Computed values

the decomposition of adsorbed Ti(CH3CH(CH2)CH3)Cl3 to adsorbed TiCl3 and CH3CH(CH2)CH3 on the aluminum-terminated (110) surface of γ-TiAl was studied in RPBE//rev-vdW-DF2 (remark: this method puts whole depositions too far uphill; may include the slab's own magnetism), where its reaction energy E_rxn, non-interacting separate adsorbates equals -0.05 eV.

Within r²SCAN-D4//ωB97X-D3(BJ), the gas-phase dissociative electron attachment e⁻ + MoCp(allyl)(CO) → Mo(allyl)(CO)⁻ + Cp (remark: not checked against measurements; a ground state's spin is unsure) is found to have a minimum energy thermochemically required for the reaction at 0 K of 3.29 eV.

Within r²SCAN-D4//ωB97X-D3(BJ), the gas-phase dissociative electron attachment e⁻ + GaMeF2 → GaMeF⁻ + F (remark: not checked against measurements) is found to have a minimum energy thermochemically required for the reaction at 0 K of 3.90 eV.

C atom adsorption on the (0001) surface of Ru (ruthenium) [P63/mmc] (unreconstructed, with the B step (close-packed, with a triangular microfacet), on the vicinal (01-19) surface with terraces 10.5 Å wide on average, between A and B steps in turn, one C per 8.1 Å of step, with C in the terrace's middle, in an fcc hollow, bonded to 3 Ru of the terrace) was studied in PBEsol, where its height relative to the unrelaxed terrace equals 1.03 Å and its closest C-Ru contact equals 1.92 Å.